{"compound": "CuBS2", "space_group": "P21/c, No. 14", "method": "r²SCAN+rVV10", "formation energy [eV per atom]": -0.3}
{"compound": "Al2ZrTe4", "space_group": "P-3m1, No. 164", "method": "r²SCAN+D4", "volume [Å³ per atom]": 30}
{"compound": "Zn3InAl5Se12", "space_group": "C2, No. 5", "method": "r²SCAN+rVV10", "formation energy [eV per atom]": -0.9}
{"compound": "LaPd5Hg4", "space_group": "Cmmm, No. 65", "method": "r2SCAN", "calculated band gap [eV]": 0.0}
{"compound": "Sr4MnTiO8", "space_group": "Cmmm, No. 65", "method": "r²SCAN+U", "formation energy [eV per atom]": -3.1}
{"compound": "Ta2Mo2O11", "space_group": "R-3m, No. 166", "method": "DD-r²SCANH with spin-orbit coupling", "excess of the least direct gap over the band gap by DD-r2SCANH [eV]": 0.00}
{"compound": "Ta8W8PtC8N7", "space_group": "P-6m2, No. 187", "method": "r2SCAN", "volume [Å³ per atom]": 11}
{"compound": "ScNbNi6", "space_group": "P-6m2, No. 187", "method": "r2SCAN", "magnetic moment [μB per atom]": 0.0}
{"compound": "Li2Ba(O2)2", "space_group": "C2/c, No. 15", "method": "r2SCAN", "hole self-trapping energy [eV]": 1.10, "depth of the self-trapped hole's level [eV]": 2.72}
{"compound": "GeAs2O7", "space_group": "C2, No. 5", "method": "r²SCAN+rVV10", "magnetic moment [μB per atom]": 0.0}
{"compound": "BaAgAl4Si2", "space_group": "R-3m", "system": "(0001) surface", "method": "r2SCAN", "surface energy [J/m²]": 0.9}
{"compound": "Zr2Ti2N3", "space_group": "R-3m, No. 166", "method": "r2SCAN", "magnetic moment [μB per atom]": 0.0}